{"compound": "Ta2CoSi2", "space_group": "C2/m", "system": "(100) surface, 12.6 Å film", "method": "r²SCAN", "D(E) averaged from about 0.2 eV below to about 0.2 eV above EF [states/eV per atom]": 0.553}